First-principles data

GFN1-xTB (tight binding) predicts that monoclinic CSi11 [Cm] has an atomic volume of 19.9 Å³/atom. PET-OMat-S (machine-learned potential) gives FePt4Ni3 [P4mm] an atomic volume of 13.3 Å³/atom. DFT (PBE) predicts that cubic LuBiAl2O6 [Fm-3m] (remark: without LO-TO splitting) has a maximum zone-center phonon frequency (no LO-TO splitting) of 822 cm-1. PBE+D3(BJ) gives hexagonal WSSe [P-6m2] (biaxial ε∥ = -1.6%, (0001) plane) an E(ε) − E(0) of 8.802 meV per atom and an avg. in-plane stress (+ = tension) of -4.632 GPa. r2SCAN meta-GGA predicts that monoclinic TiMoN2 [C2/m] (biaxial ε∥ = +1.6%, (100) plane) has a density of electronic states g(E) within roughly 0.4 eV on either side of the Fermi level of 0.358 states/eV per atom, an E(ε) − E(0) of 10.10 meV per atom and an avg. in-plane stress (+ = tension) of 10.39 GPa. SCAN gives CoNi5O6 [P-3m1] (+1.2% biaxial strain in the (0001) plane) a maximum local spin moment of 2.584 Bohr magnetons. PBEsol+SOC predicts that Cd2SSe [P4/mmm] (+0.8% uniaxial strain along [001]) has an atomic volume of 21.1 Å³/atom. HSE06@PBE gives Si2N2O [Cmc21] (+1% uniaxial strain along [100]) a theoretical smallest valence-to-conduction band gap at the same k-point of 6.309 eV.